Computed values

Within r2SCAN ΔSCF on r2SCAN+rVV10 geometries, a Hf atom (bonded to 3 N and 5 C) of intact adsorbed HfCp(NMe2)3 on clean (111) surface of aluminum (adsorbed at a surface density of 0.91 × 10¹⁴ per cm²) (remark: not checked against measurements; less sure for a transition metal in a compound) is found to have an initial-state part of the Hf 4f7/2 shift (relative to Hf bonded to 3 N and 5 C in gaseous HfCp(NMe2)3, after adding the adsorbate-free surface's work function) of 2.05 eV.
Within r2SCAN ΔSCF on r2SCAN+rVV10 geometries, a Hf atom (bonded to 4 N, and to 2 Ge of the surface) of intact adsorbed Hf(NMe2)4 on adsorbate-free Ge(100) with buckled Ge-Ge dimers in a p(2×2) arrangement (adsorbed at a surface density of 0.78 × 10¹⁴ per cm²) (remark: not checked against measurements; less sure for a transition metal in a compound) is found to have an initial-state part of the Hf 4f7/2 shift (relative to Hf bonded to 4 N in gaseous Hf(NMe2)4) of 2.78 eV.